Compound; System; Method; Remark; Spin splitting of the conduction band edge (minority minus majority) [eV]
Si (Fd-3m) with Cd on 3.12% of the Si sites (1.5×10²¹ cm⁻³); periodic array of neutral dopants, at the undoped r2SCAN lattice, no spin-orbit coupling; HSE06 on r2SCAN geometries; "not checked against measurements; unreliable, as the coarse k-mesh may polarize the carriers falsely; its carriers are neither clearly free nor bound"; 0.042